GdAuPb (F-43m) by r²SCAN => first-neighbor distance r(Au–Pb) 2.96 angstrom, first-neighbor distance r(Gd–Au) 2.96 angstrom
Rb3La3PuS8 (R-3m) by r²SCAN+rVV10 => first-neighbor distance r(Pu–S) 2.72 angstrom, first-neighbor distance r(La–S) 2.89 angstrom, first-neighbor distance r(Rb–S) 3.35 angstrom
monoclinic RbInCr2O8 (C2/m) by r²SCAN => first-neighbor distance r(Cr–O) 1.60 angstrom, first-neighbor distance r(In–O) 2.14 angstrom, first-neighbor distance r(Rb–O) 2.93 angstrom
monoclinic MgPt2Zn2 (C2/m) by r²SCAN => smallest zinc–zinc separation d_min 2.53 angstrom, first-neighbor distance r(Pt–Zn) 2.63 angstrom, first-neighbor distance r(Mg–Pt) 2.67 angstrom
tetragonal TiMnCo2Pt2Al2 (P-4m2) by r²SCAN => first-neighbor distance r(Pt–Al) 2.59 angstrom, first-neighbor distance r(Ti–Pt) 2.59 angstrom, first-neighbor distance r(Co–Al) 2.60 angstrom, first-neighbor distance r(Mn–Co) 2.60 angstrom
orthorhombic Sc6Ge5 (Ibam) by r²SCAN => first-neighbor distance r(Sc–Ge) 2.62 angstrom
FeAsTe (P21) by r²SCAN => first-neighbor distance r(Fe–As) 2.33 angstrom, first-neighbor distance r(Fe–Te) 2.46 angstrom
rhombohedral Fe2Ni2Ga (R-3m) by r²SCAN => first-neighbor distance r(Fe–Ni) 2.45 angstrom, first-neighbor distance r(Ni–Ga) 2.45 angstrom
tetragonal CaNiGe2Si (I4mm) by r²SCAN => first-neighbor distance r(Ni–Si) 2.22 angstrom, first-neighbor distance r(Ni–Ge) 2.38 angstrom, first-neighbor distance r(Ca–Si) 3.11 angstrom
monoclinic Y4RuIr (C2/c) by r²SCAN => first-neighbor distance r(Y–Ru) 2.81 angstrom, first-neighbor distance r(Y–Ir) 2.83 angstrom
monoclinic GdTa4O12 (Pm) by r²SCAN => first-neighbor distance r(Ta–O) 1.88 angstrom, first-neighbor distance r(Gd–O) 2.33 angstrom
orthorhombic RbNaCu2I4 (I222) by r²SCAN+rVV10 => first-neighbor distance r(Cu–I) 2.44 angstrom, first-neighbor distance r(Na–I) 3.07 angstrom, first-neighbor distance r(Rb–I) 3.68 angstrom
tetragonal Ba2MgAgAu (P4/nmm) by r²SCAN => first-neighbor distance r(Mg–Ag) 2.85 angstrom, first-neighbor distance r(Ba–Au) 3.28 angstrom
monoclinic PaOAt3 (C2/m) by r²SCAN+rVV10 => first-neighbor distance r(Pa–O) 2.22 angstrom, first-neighbor distance r(Pa–At) 3.00 angstrom
orthorhombic Zr6NbZn5 (Immm) by r²SCAN => first-neighbor distance r(Zr–Zn) 2.86 angstrom, first-neighbor distance r(Zr–Nb) 2.91 angstrom
orthorhombic AgPdF5 (Immm) by r²SCAN => first-neighbor distance r(Pd–F) 1.94 angstrom, first-neighbor distance r(Ag–F) 2.11 angstrom
tetragonal Y2TiRh4Ge3 (P-4m2) by r²SCAN => first-neighbor distance r(Rh–Ge) 2.44 angstrom, first-neighbor distance r(Ti–Rh) 2.53 angstrom, first-neighbor distance r(Y–Ge) 3.11 angstrom
orthorhombic Y3Ge7 (Cmmm) by r²SCAN => smallest germanium–germanium separation d_min 2.56 angstrom, first-neighbor distance r(Y–Ge) 2.88 angstrom
tetragonal Sr6MgAl (I4/mmm) by r²SCAN => first-neighbor distance r(Sr–Al) 3.52 angstrom, first-neighbor distance r(Sr–Mg) 3.52 angstrom, smallest strontium–strontium separation d_min 3.95 angstrom
monoclinic C5H12CdCl3N (Cc) by r²SCAN+rVV10 => first-neighbor distance r(N–H) 1.03 angstrom, first-neighbor distance r(H–C) 1.09 angstrom, first-neighbor distance r(H–Cl) 2.33 angstrom, first-neighbor distance r(Cd–Cl) 2.63 angstrom
cubic Fr2TlYI6 (Fm-3m) by r²SCAN+rVV10 => first-neighbor distance r(Y–I) 3.00 angstrom, first-neighbor distance r(Tl–I) 3.29 angstrom, first-neighbor distance r(Fr–I) 4.45 angstrom
orthorhombic Ba3MoN4 (Pbca) by r²SCAN => first-neighbor distance r(Mo–N) 1.85 angstrom, first-neighbor distance r(Ba–N) 2.68 angstrom
hexagonal Mg15Sb (P-6m2) by r²SCAN => smallest magnesium–magnesium separation d_min 3.15 angstrom, first-neighbor distance r(Mg–Sb) 3.18 angstrom
orthorhombic Ba3SrSn12 (Pmm2) by r²SCAN => smallest tin–tin separation d_min 3.00 angstrom, first-neighbor distance r(Sr–Sn) 3.60 angstrom, first-neighbor distance r(Ba–Sn) 3.62 angstrom